First-principles data

r²SCAN+rVV10 gives Sc₆SeTe₈ in P3m1 (+1% (0001) biaxial strain) a volume of 29.9 Å³/atom.
DFT-r2SCAN gives Al3ScO6 in R-3 (remark: doubtful) a hole mass (harmonic mean over directions) of 3.515 m_e.
DFT-r2SCAN gives Mg₂La₂Sb₂N in I4/mmm a bulk modulus of 64 GPa.
rev-vdW-DF2 predicts that H₃PO₄ in Cm has a mean electron effective mass of 0.50 m_e.
DFT-r2SCAN predicts that SnGeTe₂ in P4/mmm has a computed band gap of 0.00 eV.
DFT-r2SCAN predicts that In₃GaSb₄ in I4̄2m (-1% axial strain in the [110] direction) has a volume of 33.4 Å³/atom.
DFT-HSE06 gives AlIn₂GaP₃Sb in Pm a lattice constant a of 7.158 Å, a lattice constant b of 4.139 Å, a lattice constant c of 7.177 Å, a density of 4.482 g/cm³, a mean distance to the nearest neighbour of 2.446 Å and a β of the conventional cell of 109.5 °.
r²SCAN+D3(BJ) gives In₃Ga₅Se₅S₃ in P3m1 (+1.5% (0001) biaxial strain, out-of-plane dimension fixed) a mean distance to the nearest neighbour of 2.491 Å, a shortest distance from In to its first shell of neighbours of 2.516 Å and a longest distance from In to its first shell of neighbours of 2.793 Å.
PET-MAD-S 1.6 (machine-learned potential) gives K₂SiAs₂ in Ibam a formation energy of -0.59 eV/atom.
PBEsol+DMFT predicts that TaRu in P4/mmm has a largest lasting moment of a d shell in the paramagnet of 0.111 μB, a largest instantaneous moment of a d shell of 1.501 μB and a mass enhancement of the quasiparticles of 1.078.
r²SCAN+rVV10 gives Sn₅Si₃Ge₂ in Cm a volume of 27.3 Å³/atom.
TASK predicts that ZnCoTe2 in P-4m2 has a largest spin moment on one atom of 2.273 μB.
PET-OMat-S (machine-learned potential) predicts that Cs₂NaLi₂Br₅ in P1 (P1-ordered) has a formation energy of -1.76 eV/atom.
RPA@r²SCAN predicts that Li₂MgCdN₂ in R3m (remark: doubtful: it includes the strain energy of another functional's geometry) has a formation energy of -0.40 eV/atom.
DFT-r2SCAN gives NiCo₄Ge₂ in R3̄m (+0.75% (0001) biaxial strain) (remark: doubtful) an energy relative to the unstrained cell of 1.686 meV/atom and a mean in-plane stress, positive in tension of 2.838 GPa.
r²SCAN+rVV10 gives Ti₇Ni₆ in R3̄m a computed band gap of 0.00 eV.
EAM (force field) predicts that Ti₃Mo₄ in I4/mmm (-0.8% (001) biaxial strain) has a volume of 16.2 Å³/atom.
HSE06+D3 predicts that TeSe in P1 (+0.5% axial strain in the [100] direction) has a computed band gap of 1.38 eV. Measurements on unstrained Se0.5Te0.5 (alloy, P3121) find an optical gap of 0.75 eV (approximate, nominal composition, optical absorption).
r²SCAN+D3(BJ) predicts that C₂₆H₁₀F₄S₄ in P2₁/c (external pressure of 2 GPa) has a lowest optical phonon at the zone centre (negative if imaginary) of 25.55 cm⁻¹.
DFT-r2SCAN gives SrPtAu₄ in P6̄m2 a density of states within about 0.2 eV of the Fermi level of 0.266 states/eV per atom.
TPSS predicts that ScPt₅In₂ in I4/mmm has a density of states within about 0.2 eV of the Fermi level of 0.280 states/eV per atom.
DFT-PBEsol gives Ca₃Au₂Zn₂Sb₄ in P3̄m1 a density of states within about 0.4 eV of the Fermi level of 0.138 states/eV per atom.
GAM gives ScCuHf2N4 in Cmcm a computed band gap of 0.39 eV.
DFT-HSE06 gives NaGaTe₂ in Cccm (remark: doubtful) a hole mass (harmonic mean over directions) of 0.532 m_e.
DFT-HSE06 gives NbWAl₂Rh₂ in Imm2 a density of states within about 0.2 eV of the Fermi level of 0.654 states/eV per atom.
rVV10 predicts that C₂₃H₆F₁₀O₂S₂ in P1̄ (remark: doubtful) has a hole mass (harmonic mean over directions) of 2.995 m_e.
HSE06@PBE predicts that GeO in I4/m has a computed band gap of 2.11 eV.
mBJ gives Al5P2As3 in I-4m2 a median energy of the optical transitions of 5.208 eV.
r²SCAN+D3(BJ) gives In3Se2S in P3m1 (at 3 GPa) a volume of 26.2 Å³/atom.
PET-OMAD-S (machine-learned potential) gives Nb₄Ga₃ in P6/mmm (-0.5% axial strain in the [11̄00] direction) a volume of 16.1 Å³/atom.
optB86b-vdW+SOC gives Cu₁₀AlCo in P6̄2m a density of states within about 0.4 eV of the Fermi level of 0.568 states/eV per atom, a largest spin moment on one atom of 1.222 μB and a largest orbital moment on one atom, in size of 0.237 μB.
N12 predicts that MoPO₅ in C2/c has a largest spin moment on one atom of 0.840 μB.